Compound, Space group, System, Functional, E_ads(O) from RPBE [eV]
Fe6AlGe, R-3m, "(11-20) surface, slab: large", RPBE, -0.569